| Formula | System | Theory | Change in the cell's outward dipole (at the transition state, from the surface before the step) [e Å] | Hirshfeld charge of the reacting H atom (at the transition state) [e] | Change in the cell's outward dipole (with the products adsorbed, from the surface before the step) [e Å] |
|---|---|---|---|---|---|
| clean Si(001)-(2×1) surface | reaction SiH3Cl(g) → SiH2Cl* + H* (dissociative adsorption) at facing atoms of two dimer rows (bare Si and bare Si), calculated in a cell of 2.36 square nanometers | r²SCAN+rVV10 | 0.12 | -0.07 | 0.37 |